Computed values

crystal, case, method, remark, result
hydrogenated amorphous silicon carbide (SiC:H) with 42% H (modelled as Si40C44H60), "reaction Si-H + H2S → Si-SH + H2 of one molecule with one Si-H bond, at one 1.5 Å bond picked for a low transition state, with the attacked Si bonded to 1 H and 3 C, and the leaving H to 1 Si", r2SCAN on r2SCAN+rVV10 geometries, the same calculation in r2SCAN+rVV10 missed its lab check on reaction energies; the glass is a bond-switching model, "reaction energy (from the free gas and the empty glass, with the by-product removed to the gas, negative if favourable) -0.23 eV"
oxidation of Si(SiH₃)(OH)₂-H at its Si-H bond by H₂O₂ with added HF in aqueous solution (cluster model of Si), "3 further explicit waters, etchant at 1 mol/L, its parts already together, multistep oxidation", ωB97M-V/SMD//B3LYP-D4, "this method missed its lab check; the change with temperature is unreliable; probably too high, as this functional overestimates saddles with a long O-O bond", "Gibbs energy barrier at 80 °C (largest rise from the reactants or any minimum reached first) 126.7 kJ/mol; log10 of the Eyring rate per bond in s⁻¹ (80 °C, 1 mol/L of preassociated etchant) -5.9"